crystal & functional & remark & result \\
\hline
the reaction MoF* → Mo* + F* on Mo(321) & rev-vdW-DF2 & - & Mo-F bond length in the transition state (breaking bond) 2.64 Å; imaginary frequency of the transition state (magnitude, rigid slab) 152 cm^-1; q$_{Bader}$(ads) at the TS -0.67 e; change in forward activation energy on including zero-point energy -0.02 eV \\
formation of Mo(NH)* and HF* from Mo(NH)F* and H* on the (001) facet of β-Mo$_{2}$N terminated by both molybdenum and nitrogen & rev-vdW-DF2 & the barrier may be far too high, as the path may not begin at the reactant's lowest pose & Mo-F bond length in the transition state (breaking bond) 3.59 Å; transition-state F–H distance for the bond being formed 0.96 Å; imaginary frequency of the transition state (magnitude, rigid slab) 71 cm^-1; q$_{Bader}$(ads) at the TS -0.40 e; change in forward activation energy on including zero-point energy 0.09 eV \\
reaction MoF5* + Si* → MoF4* + SiF* on Si-terminated hexagonal MoSi2(10-11) & rev-vdW-DF2 & the surface itself rearranges; further bonds break past the saddle & Mo-F bond length in the transition state (breaking bond) 2.31 Å; transition-state F–Si distance for the bond being formed 1.77 Å; imaginary frequency of the transition state (magnitude, rigid slab) 27 cm^-1; q$_{Bader}$(ads) at the TS -1.53 e; change in forward activation energy on including zero-point energy -0.02 eV \\
the reaction MoF6* + SiI3* → MoF5* + SiFI3* on Si-terminated Mo3Si(110) & rev-vdW-DF2 & further bonds break past the saddle & Mo-F bond length in the transition state (breaking bond) 2.45 Å; transition-state F–Si distance for the bond being formed 2.18 Å; imaginary frequency of the transition state (magnitude, rigid slab) 255 cm^-1; q$_{Bader}$(ads) at the TS -1.73 e; change in forward activation energy on including zero-point energy 0.00 eV \\